According to r2SCAN + transition-state theory, H_i in a-InGaZnO4 (N = 168 atoms, sample 8) (remark: a learned potential made the glass; the activation energy is too high, to judge by measurements; corrected for the glass's own relaxation) has a log D_0 (base 10, D_0 in cm²/s) from the Arrhenius relation D = D_0 exp(-E_a/kT), q = +1, 100 to 400 °C of -2.2.